Simulation summary

According to rev-vdW-DF2, an ordered monolayer of the carboxylic acid C13H10O2 (R-COOH → RCOO* + ½ H2, R = biphenyl-4-yl) on bare Cu(111) (3.64 molecules per nm², 1 per cell) (remark: this kind of calculation missed its lab check; such changes were mostly too negative) has a ΔWF upon coating of -1.21 eV. According to rev-vdW-DF2, an ordered monolayer of the phosphonic acid C11H25O3P (R-PO(OH)2 → RPO3H* + H*, R = undecyl, H* on a surface anion) on bare (1̄11) surface of the monoclinic polymorph of ZrO₂ (4.51 molecules per nm², 2 per cell) (remark: this kind of calculation missed its lab check; such changes were mostly too negative; a proton has passed between the heads, so the equation gives their average form) has a ΔWF upon coating (vacuum-level offset, band bending not included) of -0.83 eV.